Computed values

Q: What does a mean-field microkinetic model on r²SCAN+rVV10//rev-vdW-DF2 (worse than guessing on published processes) give for thermal ALD of rhodium films on the Rh(211) substrate by sequential exposures to [Rh(acac)3] and CH3OH (doses: 10 Pa for 2 s then 100 Pa for 10 s, with 5 s purges, acac: acetylacetonate) (remark: this model missed its lab check; every site acts as a step edge in the model; the model has no sink for the precursor's carbon, so any that stays limits growth; saturation is unsure, as dense layers rebuild the surface; the slab's lower magnetic state isn't used; no growth of Rh, with solid C favoured; that may be false, as this functional puts deposition too far uphill)?
A: The net Rh GPC at 100 °C is 0.00 atoms/nm², the net Rh GPC at 200 °C is 0.00 atoms/nm², the net Rh GPC at 300 °C is 0.00 atoms/nm² and the net Rh GPC at 400 °C is 0.00 atoms/nm².

Task: estimate the a mean-field microkinetic model on r²SCAN+rVV10//rev-vdW-DF2 (worse than guessing on published processes) result for thermal atomic layer deposition of RhSi from RhCl3 and then Si3H8 on the silicon-terminated RhSi(011) surface (MnP structure, b < a < c) (doses: 10 Pa for 2 s then 100 Pa for 10 s, with 5 s purges) (remark: this model missed its lab check; growth from the precursor alone may be false; some by-products' volatility is assumed; saturation is unsure, as dense layers rebuild the surface; unlimited, CVD-like growth from an endless supply of gas; the amount may depend on the film's assumed reach).
Answer: net Rh GPC at 300 °C 38 atoms/nm² and net Si GPC at 300 °C 51 atoms/nm²